At the r2SCAN meta-GGA level, tetragonal Ti₆C₂N [#136] shows a shear modulus of 123 GPa and an E-modulus of 307 GPa.

At the r2SCAN meta-GGA level, orthorhombic Mg₂OS [#59] shows a shear modulus of 64 GPa and an E-modulus of 158 GPa.

At the r2SCAN meta-GGA level, Ni5B3 [I4/mcm] shows a shear modulus of 98 GPa and an E-modulus of 262 GPa.

According to r2SCAN meta-GGA, orthorhombic NdTe₃ [#63] has a shear modulus of 19 GPa and an E-modulus of 48 GPa.